Simulation summary

hydroxylated cubic bixbyite In2O3(111) (3.4 bridging OH/nm²), surface In atom (bonded to 5 O, and to N of the adsorbate; 1.7 Å below the adsorbate-free surface's top heavy atom; one of 3 alike) beside the adsorbed product of the step OH* + N2H4 → NHNH2* + H2O, adsorbed at an areal density of 0.56/nm² by HSE06 ΔSCF on r2SCAN+rVV10 geometries (remark: its calibration, in a metal, may not carry over; the product may have lower forms) → E_B(In 3d5/2) (adsorbate-free surface E_vac = 0, calibrated to one experimental line) 448.58 eV